Calculated properties

a-InGaZnO₄ model prepared by cooling at 270 K/ps, O atom (bonded to 1 In and 2 Ga; 3.01 Å from the defect) at an O vacancy holding one H (charge -1; as H on metal; the missing O was bonded to 1 In, 1 Ga and 2 Zn; nearest metals Ga at 1.9 Å, Zn at 2.4 Å, Zn at 2.5 Å, In at 2.9 Å and Ga at 3.4 Å)
functional: r2SCAN meta-GGA
remark: not checked against measurements; a learned potential made the glass; it may ionize in a larger cell; metals trap two of the electrons, and in HSE06 such forms are almost never as stable as charge +1; without the cell's charged background, about 0.2 eV higher per unit of positive charge; with the core hole its sign may differ
initial-state ΔBE(O 1s) vs. the O mean in the defect-free film: 0.21 eV
initial-state contribution to the O 1s binding energy shift, referenced to the same atom with no defect present: -0.09 eV

non-crystalline In–Ga–Zn oxide with [In]:[Ga]:[Zn] = 5:1:3, O atom (bonded to 3 In; 2.69 Å from the defect) at an O vacancy (charge +2; the missing O was bonded to 4 In; nearest metals In at 2.1 Å, In at 2.4 Å, In at 2.5 Å, In at 2.6 Å and Zn at 3.7 Å)
functional: r2SCAN meta-GGA
remark: not checked against measurements; a learned potential made the glass; without the cell's charged background, about 0.2 eV higher per unit of positive charge; with the core hole its sign may differ
initial-state ΔBE(O 1s) vs. the O mean in the defect-free film: 0.06 eV
initial-state contribution to the O 1s binding energy shift, referenced to the same atom with no defect present: 0.65 eV